When Cl at a substitutional site in cubic diamond (C) (charge -1, spin 1, about C2v symmetry, nucleus: C with 3 C at 1.48 to 1.49 Å and 1 Cl at 2.08 Å, with the most spin, mean of 2 alike) is calculated with r2SCAN on HSE06 geometries (remark: in a test radical the isotropic part was over 25% off the all-electron value), the isotropic ¹³C hyperfine coupling a is 109 MHz and the axial ¹³C hyperfine coupling b (A∥ = a + 2b) is 34.2 MHz.
We ran HSE06 hybrid DFT on O on C's site next to a vacancy of Si in 3C-SiC (F-43m) (3C polytype, charge +1, spin 3/2, about C3v symmetry, nucleus: C with 3 Si at 1.84 to 1.85 Å, with the most spin, mean of 3 alike) (remark: a state with opposed spins is lower; not HSE06's ground state) and found that its isotropic ¹³C hyperfine coupling a is 34.8 MHz, its axial ¹³C hyperfine coupling b (A∥ = a + 2b) is 21.5 MHz, its net spin on the atom (in its Voronoi cell) is 0.771 electrons, its net s spin on the atom (in its PAW sphere) is 0.027 electrons and its net p spin on the atom (in its PAW sphere) is 0.365 electrons.